Simulation summary

Compound & Symmetry & Method & Density of states at the Fermi level with spin-orbit coupling [per eV per atom] \\
\hline
Pt5CaAs2 & Immm & r²SCAN & 0.41 \\